formula & space group & lab value & theory & bulk elastic modulus [GPa] \\
\hline
HfVGe4 & C2/m & - & PBEsol & 129 \\
Ti6Ga2BC & C2/m & - & HSE06 & 152 \\
VInO2 & R-3m & - & MACE-MPA-0 (machine-learned potential) & 123 \\
RhSn2 & Fm-3m & - & N12 & 110 \\
Ir2GeSb & Pmc21 & - & PET-OMAD-S (machine-learned potential) & 165 \\
CaPtTe & I41md & - & PBEsol & 76 \\
PbCdSnSe3 & P3m1 & - & HSE06 & 56 \\
TiSiO4 & I-4 & - & PBEsol & 102 \\
TaRh2Zn & P4/mmm & - & vdW-DF2 & 142 \\
CuGa3As2Te2 & P-4m2 & - & PET-MAD-S 1.6 (machine-learned potential) & 56 \\
Sn5SeTe4 & R-3m & - & PBEsol & 49 \\
VCuGa2 & P4/mmm & - & HSE06 & 145 \\
YZr2B6 & P6/mmm & - & PBEsol & 223 \\
BaSrCd2O2S2 & P3m1 & - & PBEsol & 60 \\
V8Au & I4/mmm & - & PBEsol & 202 \\
CoPdPt2Ni4Ge2Si2 & I4mm & - & PBEsol & 214 \\
TaNi2Cu & I-4m2 & - & PBEsol & 226 \\
Ga4PN3 & Cm & - & r²SCAN & 148 \\
SrCaAg2 & Amm2 & - & PBEsol & 35 \\
TiV2Ga3 & Cmmm & - & HSE06 & 150 \\
In2AlGaS2Te2 & Pm & - & PBEsol & 30 \\
Sr3ZnMg3Si2 & P-62m & - & PBEsol & 42 \\
CaAu4ZnIn & I-4m2 & - & SevenNet-l3i5 (machine-learned potential) & 85 \\
Ag2Al2SSe3 & C2 & - & MACE-MPA-0 (machine-learned potential) & 52 \\
Pb4Cd2S3Se3 & C2/m & - & MACE-MPA-0 (machine-learned potential) & 45 \\
PbSi4C5 & Imm2 & - & PBEsol & 193 \\
rock-salt AgCl & Fm-3m & bulk modulus = 44 GPa (adiabatic) & PBEsol & 57 \\
HfSn2GeO8 & Cmm2 & - & PET-OMat-S (machine-learned potential) & 187 \\
ZnPtH6 & R-3 & - & SevenNet-l3i5 (machine-learned potential) & 32 \\
HfNi6Al & P4/mmm & - & PET-OMat-S (machine-learned potential) & 185 \\
ZnHgIn2F10 & P-1 & - & PET-MAD-S 1.6 (machine-learned potential) & 34 \\
MgSbS2I & C2/m & - & PBEsol & 40 \\